Computed values

| crystal | space group | system | method | transition level above valence band (+2/0) [eV] | transition level below conduction band (+2/0) [eV] | transition level above valence band (0/-1) [eV] | transition level below conduction band (0/-1) [eV] |
|---|---|---|---|---|---|---|---|
| indium orthoniobate | C2/m, monoclinic | O vacancy (V(O)), crystallographic site 4i, (x, y, z) = (0.13, 0, 0.99) | hybrid DFT (HSE06) | 2.92 | 2.13 | 3.87 | 1.18 |